Computed values

Calculations on the (001) Cd5RhTb6 surface (Immm, no. 71) with r2SCAN yield an E_vac − E_F of 3.68 eV.
Calculations on the (100) surface of AgSn4Se5 (I4/m) with r²SCAN+rVV10 yield an E_vac − E_F of 4.56 eV.
With r2SCAN, we obtain for the (10-12) MoTiN2 surface (P6_3/mmc, no. 194) an E_vac − E_F of 3.70 eV.
Calculations on the (131) surface of V3N2 (C2/m) with r2SCAN yield an E_vac − E_F of 3.49 eV.